{"formula": "Cs2PbGeI4Br2", "sg": "I4/mmm", "xc": "PET-OMat-S (machine-learned potential)", "average volume per atom [A^3/atom]": 45}
{"formula": "Cd4S2TeSe", "sg": "Pm", "xc": "GGA-PBEsol", "average volume per atom [A^3/atom]": 28}
{"formula": "LaRhGe3", "sg": "I4mm", "xc": "WC", "average volume per atom [A^3/atom]": 20}
{"formula": "Al12P9Sb2As", "sg": "Cm", "xc": "SevenNet-0 (machine-learned potential)", "average volume per atom [A^3/atom]": 22}